Simulation summary

With rev-vdW-DF2//r2SCAN+rVV10, we obtain for the etch step Br2(g) → Br (on a further Si) + Br (on a further Si), with the surface's Si-Si parted, and Si-H formed (the first reaction of Br2 near the Ge-Si back bond of (*Si)GeBr3) on hydrogen-terminated silicon (111) with one Si-H bond per top-layer atom (1.15 nm² slab model) (remark: not checked against measurements) an adsorption energy before reaction (negative if bound) of -0.44 eV and a reaction energy (from the separated reactants to the product) of -0.07 eV.

Calculations on the etch step (*N)2(*NH)HfF + HF(g) → (*N)2HfF2···*NH2 (HF adding across the Hf-N back bond (to *NH); Hf in place of the reacting Si atom; the site also has a dative bond to *NH) on β-Si₃N₄(0001) with a mixed termination of 6.0 NH₂ nm⁻² and 6.0 NH nm⁻² (1.50 nm² slab model) with RPBE//r2SCAN+rVV10 (remark: not checked against measurements) yield an adsorption energy before reaction (negative if bound) of -0.42 eV and a reaction energy (from the separated reactants to the product) of -1.02 eV.